With r2SCAN meta-GGA, we obtain for orthorhombic ScVFe [Imma, No. 74] an elastic modulus c$_{11}$ of 187 GPa, an elastic modulus c$_{12}$ of 43.2 GPa, an elastic modulus c$_{13}$ of 72.1 GPa, an elastic modulus c$_{22}$ of 220 GPa, an elastic modulus c$_{23}$ of 61.0 GPa and an elastic modulus c$_{33}$ of 143 GPa.
Calculations on Rb2NaUBr6 [P21/c] with r2SCAN+U yield a mean atomic volume of 36.5 Å³/atom.
With r2SCAN meta-GGA, we obtain for triclinic AgCu$_3$F$_7$ [P-1, No. 2] a K$_0$ of 47 GPa.
With r2SCAN meta-GGA, we obtain for tetragonal Mn$_6$FeCo [P4/mmm, No. 123] an iron electric field gradient (V$_{zz}$) of -1.26 ×10²¹ V/m², an iron electric field gradient (EFG) asymmetry parameter of 0.00, a cobalt electric field gradient (V$_{zz}$) of 0.06 ×10²¹ V/m², a cobalt electric field gradient (EFG) asymmetry parameter of 0.00, a magnitude of the Co quadrupole coupling constant of 0.602 MHz and a maximum cobalt nuclear quadrupole resonance (NQR) frequency of 0.129 MHz.
Calculations on Cr2MnGeN [I4/mcm] with r2SCAN meta-GGA (remark: metallic, and in good metals electrons carry most of the heat) yield a K/G of 1.74, a longitudinal acoustic velocity of 5.59 km s⁻¹, a shear-wave speed c$_s$ of 3.19 km s⁻¹, an average sound velocity of 3.55 km s⁻¹, a Debye temperature of 461 K and a κ$_L$,min of 1.3 W m⁻¹ K⁻¹.
Calculations on triclinic C$_{12}$H$_{10}$F$_3$N$_3$O [P-1, No. 2] with r2SCAN+rVV10 yield an energy separation ΔE to the next valence band of 0.00 eV.
Calculations on quadruple perovskite TmCu3Fe4O12 [Im-3] with r2SCAN+U yield an average Bader charge of Tm of 2.25 e, an average Bader charge of Cu of 1.27 e, an average Bader charge of Fe of 1.93 e and an average Bader charge of O of -1.15 e.
With r2SCAN meta-GGA, we obtain for tetragonal Pd$_3$Au [I4/mmm, No. 139] an interband imaginary permittivity ε″ at 0.5 eV of 157, an interband imaginary permittivity ε″ at 0.75 eV of 66, an interband imaginary permittivity ε″ at 1 eV of 44, an interband imaginary permittivity ε″ at 1.25 eV of 34, an interband imaginary permittivity ε″ at 1.5 eV of 27 and an interband imaginary permittivity ε″ at 2 eV of 17.